formula; space group; case; theory; remark; result
Fe5O8(1 0 0); C2/m; 14.3 Å thick film; DFT (PBEsol); -; "density of states within about 0.2 eV of the Fermi level 0.625 states/eV per atom; spin polarisation near the Fermi level -65.76 %; largest spin moment on one atom 3.577 μB"
ErTiGe; -; (001) slab, t ≈ 8 Å, outermost Er atoms replaced with Gd; DFT (r2SCAN); -; "density of states within about 0.2 eV of the Fermi level 0.519 states/eV per atom; spin polarisation near the Fermi level 69.75 %; largest spin moment on one atom 6.862 μB"
LiMgPdSn-type CrFeCoGe(1 1 0); -; 4.0 Å thick film; DFT (r2SCAN); -; "density of states within about 0.2 eV of the Fermi level 1.065 states/eV per atom; spin polarisation near the Fermi level 11.52 %; largest spin moment on one atom 2.111 μB"
LaY4Se5(11-20); R-3m; 4.0 Å thick film; r2SCAN+D3(BJ); -; density of states within about 0.2 eV of the Fermi level 0.807 states/eV per atom
Sc4TiSb5; -; (001) film, about 14 Å thick ({100} on the underlying cubic axes), with Y for the outermost Sc; v2-sregTM; -; density of states within about 0.2 eV of the Fermi level 0.368 states/eV per atom
La3Pd6Zn2Al; -; (10-10) slab, thickness ≈ 10 Å, indices referred to the ordered cell, Y substituted for the outermost La; AM05; doubtful: the cells may differ in a second way, such as a distortion that only some of them made, so their differences needn't come from the stated change; density of states within about 0.2 eV of the Fermi level 0.463 states/eV per atom
Sc2Mn2Ga2C(0 1 0); C2/m; 4.9 Å thick film; hybrid DFT (HSE06); -; "density of states within about 0.2 eV of the Fermi level 0.324 states/eV per atom; spin polarisation near the Fermi level 20.29 %; largest spin moment on one atom 3.577 μB"
Sc2VC2(0 1 0); C2/c; 14.5 Å thick film; DFT (PBEsol); -; density of states within about 0.2 eV of the Fermi level 0.706 states/eV per atom